Computed values

Nb4AuSiC2 [P-6m2] was studied in HISS, where its density of states within about 0.4 eV of the Fermi energy equals 0.341 states/eV per atom.
Within DFT-LDA, Br on the O site in tetragonal rutile vanadium dioxide (1 in every 16 substituted) is found to have a density of states within about 0.4 eV of the Fermi energy of 0.509 states/eV per atom, a spin polarization near the Fermi level of 68.43 %, a net μ_spin per cell of 8.682 μ_B and a maximum local spin moment of 1.277 μ_B.
Within AM05, ThSi2-type yttrium disilicide is found to have a density of states within about 0.4 eV of the Fermi energy of 0.453 states/eV per atom.
Within r2SCAN+rVV10, a neutral Ni-on-In antisite defect in Ti2Pd2Ni2InAl [P-4m2] (32 atoms/cell) (remark: doubtful: the average over energy may be far from the value at the Fermi level itself, and can even change the other way) is found to have a density of states within about 0.4 eV of the Fermi energy of 0.737 states/eV per atom.